V4O7 (P-1), temperature: 300 / HSE06 / relative weight of the four-phonon channel in the scattering of phonons that carry heat, from HSE06-based Boltzmann transport at 300 K: 2.5 % / phonon mean free path at which the normalized cumulative κL reaches 0.5 (BTE with HSE06, T = 300 K): 56.4 nm
Co5Ga6(001) surface (No. 71) / r2SCAN / surface energy γ: 1.5 J/m²
AgAsO2 (No. 61) / TASK / theoretical difference between the minimum direct gap and the fundamental gap with the TASK functional: 0.02 eV
Cu2BeSiTe4 (I-4) / r2SCAN with independent particles and HSE06's gap, where absorption reaches 1 per μm (remark: by direct transitions alone, 0.54 eV above the indirect gap) / E(α = 1 μm⁻¹): 2.02 eV
Cs2Ag2HfS4 (C222) / r2SCAN+rVV10 / bulk modulus K: 28 GPa
HfSb (Cmcm) / linear response in r2SCAN / electron-phonon coupling parameter λel-ph: 0.415
Nd4ZnTe3 (No. 65) / r2SCAN+rVV10 / plasma frequency anisotropy ωp,mid/ωp,max along the principal axes: 0.81 / solar absorptance αs (flat surface): 55 %
YSc4Se6 (No. 63) / r2SCAN / mean atomic volume: 22 Å³ per atom
InSnTe3 (No. 148) / r2SCAN+rVV10 / theoretical density: 6.05 g/cm³ / formation energy ΔEcp relative to the most competing phases: 57 meV atom⁻¹ / cohesive energy Ec: 3.00 eV atom⁻¹
ζ-Ta4C3 (R-3m) / phonons alone in r2SCAN, at 300 K / electron mean free path λ at 300 K (r2SCAN): 9.3 nm
Zr3SnO8(102) surface (No. 42) / r2SCAN+rVV10 / surface energy γ: 1.5 J/m²
Tl2Te3O7 (No. 2) / HSE06 / heat of formation: -0.9 eV atom⁻¹
LiCd2InTe4 (No. 121) / derived from AMSET without the carriers' screening of phonons (r2SCAN's bands fitted to HSE06's, with spin-orbit coupling), and from the phonons' Boltzmann equation (r2SCAN+rVV10) / figure of merit zT at 600 K and optimal electron doping, with κl scaled from its 300 K value: 0.139
Tl2Cu2HfS4 (No. 12) / AMSET without the carriers' screening of phonons (r2SCAN's bands fitted to HSE06's, with spin-orbit coupling) / ratio of POP to total scattering rate for holes in the pristine crystal at T = 900 K: 98 % / thermoelectric power factor (PF) anisotropy ratio, best/worst axis, with hole doping optimized for the best axis (AMSET, T = 900 K): 2.2 / maximum p-type power factor along the best axis at 900 K from AMSET: 10.4 μW/(cm K²) / σ (p = 10¹⁹ cm⁻³, 900 K, AMSET): 4 S/cm / hole mobility at p = 10¹⁹ cm⁻³ and 900 K (AMSET): 2 cm²/Vs
LiSrTl4 (No. 63) / r2SCAN / rms group velocity of electrons at the Fermi energy: 7.28 10⁵ m/s / Drude plasma frequency for E ∥ a: 5.31 eV / plasma frequency ωp along b: 4.32 eV / Drude plasma frequency for E ∥ c: 3.80 eV
RbRuF6 (No. 166) / r2SCAN / mean atomic volume: 16 Å³ per atom
Ca2Al2O5 (Ima2) / Boltzmann equation in r2SCAN / wave-like tunneling fraction of the lattice thermal conductivity at 300 K from the Boltzmann transport equation with r2SCAN: 16.13 % / highest-to-lowest directional ratio of lattice thermal conductivity κl at 300 K obtained by solving the BTE with r2SCAN force constants: 1.33 / r2SCAN BTE phonon thermal conductivity κph in the direction of poorest heat conduction at 300 K: 4.67 W/(m·K) / mean ratio of phonon line width to phonon frequency at 300 K (DFT-BTE, r2SCAN): 3.34 % / κl,avg at T = 300 K (r²SCAN): 5.46 W/(m·K)
Cd2Sb2O7 (Fd-3m) / HSE06 / theoretical direct gap Eg^dir: 2.47 eV / theoretical SOC-corrected band gap: 2.33 eV / theoretical density: 7.08 g/cm³ / formation energy ΔEcp relative to the most competing phases: -47 meV atom⁻¹
AgAlO2 (P63/mmc) / Boltzmann equation in r2SCAN / wave-like tunneling fraction of the lattice thermal conductivity at 300 K from the Boltzmann transport equation with r2SCAN: 0.49 % / r2SCAN anisotropy ratio (max/min) of the lattice thermal conductivity κL at 300 K: 1.14 / lowest directional κL at 300 K (r2SCAN): 39.3 W/(m·K) / mode-averaged phonon linewidth normalized by frequency at 300 K with the r2SCAN meta-GGA: 0.9 % / average κL at 300 K (BTE, r2SCAN): 42.92 W/(m·K)
Sc4Zn (C2/m) / PBEsol / modulus of rigidity: 31 GPa / Young's modulus: 79 GPa
VMn2B4 (No. 71) / r2SCAN / theoretical density: 5.93 g/cm³ / formation energy ΔEcp relative to the most competing phases: -13 meV atom⁻¹ / cohesive energy Ec: 5.74 eV atom⁻¹ / density of states at the Fermi level: 0.25 per eV per atom
LiNiBO3 (No. 174) / r2SCAN+U / theoretical density: 3.71 g/cm³ / formation energy ΔEcp relative to the most competing phases: 35 meV atom⁻¹
ScTi4N5 (No. 12) / anisotropic Eliashberg theory in r2SCAN / anisotropic Eliashberg Tc (r2SCAN): 6.3 K
LaRhGa4Ge2 (No. 166), spin-orbit: if heavy / anisotropic Eliashberg theory in r2SCAN / Tc (anisotropic Eliashberg, r2SCAN, any SOC correction included): 1.1 K